At the PBEsol level, substitutional Ag on the Au site in beta-Ti₃Au (space group Pm3̄n) (with 25% silver) shows a density of electronic states g(E) within roughly 0.4 eV on either side of the Fermi level of 1.118 states/eV per atom.

According to LAK, a (001)-oriented film of CaBr₂ (approximately 11 Å thick, with Pb on the outermost Ca sites) has an ionization potential (IP) of 6.5 eV.

At the PBEsol level, a (100)-oriented ordered Zr₀.₅Ti₀.₅O₂ surface (space group Pmma) (7.8 Å thick) shows a CBM depth below vacuum of 4.3 eV.

According to r2SCAN, Fe12Pt2SiGe (space group I4/mmm) (remark: doubtful: it includes the strain energy of another functional's geometry) has a mixing energy relative to Fe₆PtGe and Fe₆PtSi in the P4/mmm structure of 0.725 meV atom⁻¹.

According to PBE+D3(BJ), a 2D sheet of C₂As₂Te (space group P3̄m1) (1-layer slab) has a formation energy per atom of 0.9 eV/atom.

According to optB88-vdW, a sheet of 1T-HfS2 (space group P-3m1) (3 layers) has an ionization potential (IP) of 6.6 eV.

At the PBEsol level, SrCaF4 (space group P4/mmm) shows a VRH shear modulus G of 36.77 GPa, a VRH-averaged elastic modulus E of 95.46 GPa, an elastic stiffness c11 of 125.8 GPa, an elastic stiffness c12 of 61.22 GPa, an elastic stiffness c13 of 47.26 GPa and an elastic stiffness c33 of 147.1 GPa.

At the BLYP level, a neutral vacancy on the Mo sublattice in BaMo₆S₈ (space group R3̄) (relative to the pure elements, supercell of 30 atoms) (remark: doubtful: it includes the strain energy of another functional's geometry) shows a ΔE_f of 1.7 eV.

According to PBE, substitutional C on the N site (next to 6 W) in ordered W₀.₇₅Mo₀.₂₅N (space group P6̄m2) (substitution level 1/12) has a substitutional energy of -0.6 eV.

According to LDA, SnSi₅C₆ (space group Cm) (remark: doubtful: it includes the strain energy of another functional's geometry) has a formation energy per atom of 0.0 eV/atom.

According to SevenNet-l3i5 (machine-learned potential), a neutral Cd-on-Mg antisite in MgCd3Zn2O6 (space group P3m1) (48-atom cell, from the pure elements) has a ΔE_f of 3.1 eV.

According to r2SCAN, substitutional N on the C site (site 4 of 7) in 21R-SiC (with 14.3% nitrogen) has a calculated width of the largest electronic gap close to E_F of 1.258 eV and a calculated electronic gap between occupied and empty levels of 0.000 eV. Experiment gives undoped SiC (21R, R3m) a band gap of 2.86 eV (exciton energy gap, at 4.2 or 6 K).